## layer of atomic F on the Si-terminated hexagonal MoSi2(10-11) surface, 9.8 F/nm²
RPBE on rescaled rev-vdW-DF2 geometries results
remark: the same calculation in rev-vdW-DF2 missed its lab check on pure metals; metastable, as a structure with a displaced host atom lies lower
average F adsorption energy referenced to gaseous HF less half a H2 molecule, negative if exothermic: -0.95 eV